## CaFCl (P6₃/mmc, No. 194), (11-20)-oriented surface, 9.8 Å thick film
r2SCAN meta-GGA results
valence band maximum below the vacuum level: 6.8 eV

## PdNiGeSi (Pmn2₁, No. 31)
r2SCAN meta-GGA results
mean density of states in a window of roughly ±0.2 eV centred on EF: 0.292 states/eV per atom